Simulation summary

Calculations on a surface Al atom (bonded to 3 O, and to O of the adsorbate; 0.2 Å below the adsorbate-free surface's top heavy atom) beside adsorbed atomic O on clean surface of Al2O3 in the amorphous phase (surface coverage 0.90 nm⁻²) with r²SCAN on r²SCAN+rVV10 geometries (remark: one small patch, and a learned potential made the glass) yield an Al Bader charge (ground state) of 2.47 e and an Al Bader charge (core-hole state, incl. hole charge) of 2.93 e.
With r2SCAN, we obtain for the In_Al defect in w-aluminum nitride (charge 0, atom: Al with 4 N at 1.89 to 1.92 Å, 5.0 Å from the defect) a net Bader charge on Al in the ground state of 2.40 e and a Δq_Bader(Al) relative to the pristine bulk of 0.00 e.
With r²SCAN on r²SCAN+rVV10 geometries, we obtain for a surface Al atom (bonded to 6 Ni and 3 Al, and to Cl of the adsorbate; 0.1 Å above the adsorbate-free surface's top heavy atom; one of 4 alike) beside intact adsorbed ZrCl4 on bare, unpassivated (110) NiAl (surface coverage 1.08 nm⁻²) an Al Bader charge (ground state) of 1.69 e and an Al Bader charge (core-hole state, incl. hole charge) of 0.16 e.